Within DD-r²SCAN, Cd on C's site in C (Fd-3m) (net spin 1 μB at charge -1 and 0 μB at charge -2) (remark: such values missed their lab check) is found to have a vertical optical emission energy, conduction band to defect, charge -1 before capture of 1.82 eV, a vertical optical ionization energy, electron to the conduction band, initial charge state -2 of 2.04 eV, a vertical photoluminescence energy for hole capture at charge -2 of 3.55 eV and a vertical excitation energy from the VBM to the defect level, initial charge state -1 of 3.76 eV.
Within r2SCAN, the Pb$_{\mathrm{Zn}}$ defect in ZnSe (zinc selenide) (spin-polarized, total moment 0 μB at charge state +2 and 1 μB at charge state +1) (remark: such energies were too low in their lab check) is found to have a vertical optical emission energy, conduction band to defect, charge +2 before capture of 1.51 eV and a vertical excitation energy from the VBM to the defect level, initial charge state +2 of 0.37 eV.
Within r2SCAN, the C$_{\mathrm{La}}$ defect in A-type lanthanum oxide (spin-polarized, total moment 2 μB at charge state -3 and 1 μB at charge state -4) (remark: the same atoms are lower as another defect; the host also self-traps holes; such energies were too low in their lab check) is found to have a vertical photoluminescence energy for hole capture at charge -4 of 2.59 eV.
The Ta$_{\mathrm{i}}$ defect in corundum (alumina) (total magnetic moment 0 μB for q = +3 and 1 μB for q = +2, metastable configuration at q = +2) was studied in r2SCAN (remark: one charge is never the lowest (negative U); it has rearranged away from the named sites; such energies were too low in their lab check), where its vertical optical emission energy, conduction band to defect, charge +3 before capture equals 1.36 eV, its vertical optical ionization energy, electron to the conduction band, initial charge state +2 equals 3.67 eV, its vertical photoluminescence energy for hole capture at charge +2 equals 3.48 eV and its vertical excitation energy from the VBM to the defect level, initial charge state +3 equals 5.79 eV.
Sn$_{\mathrm{Si}}$-Cu$_{\mathrm{i}}$ in Si (silicon) (spin-polarized, total moment 0 μB at charge state +1 and 1 μB at charge state 0) was studied in DD-r²SCAN (remark: such values missed their lab check), where its vertical optical emission energy, conduction band to defect, charge +1 before capture equals 0.15 eV, its vertical optical ionization energy, electron to the conduction band, initial charge state 0 equals 0.17 eV, its vertical photoluminescence energy for hole capture at charge 0 equals 0.98 eV and its vertical excitation energy from the VBM to the defect level, initial charge state +1 equals 1.00 eV.
The K$_{\mathrm{Ga}}$ defect in β-gallium oxide (C2/m) (Ga site type: 6 × O at mean 2.00 Å, spin polarization 1 μB at q = -1 and 0 μB at q = -2) was studied in HSE06 (remark: one charge is never the lowest (negative U); the host also self-traps holes; such energies were too low in their lab check), where its vertical photoluminescence energy for hole capture at charge -2 equals 0.59 eV and its vertical excitation energy from the VBM to the defect level, initial charge state -1 equals 2.90 eV.
The C$_{\mathrm{O}}$ defect in ZnO (zinc oxide) (total magnetic moment 1 μB for q = +3 and 0 μB for q = +2, metastable configuration at q = +3) was studied in DD-r²SCAN (remark: one charge is never the lowest (negative U); such values missed their lab check), where its vertical optical emission energy, conduction band to defect, charge +3 before capture equals 0.80 eV, its vertical optical ionization energy, electron to the conduction band, initial charge state +2 equals 2.93 eV, its vertical photoluminescence energy for hole capture at charge +2 equals 0.42 eV and its vertical excitation energy from the VBM to the defect level, initial charge state +3 equals 2.55 eV.
C on O's site next to interstitial K in α-quartz SiO2 (P3221) (net spin 2 μB at charge +1 and 1 μB at charge 0, in a metastable form at charge +1) was studied in DD-r²SCAN (remark: such values missed their lab check), where its vertical optical emission energy, conduction band to defect, charge +1 before capture equals 5.06 eV, its vertical optical ionization energy, electron to the conduction band, initial charge state 0 equals 9.09 eV, its vertical photoluminescence energy for hole capture at charge 0 equals 1.49 eV and its vertical excitation energy from the VBM to the defect level, initial charge state +1 equals 5.52 eV.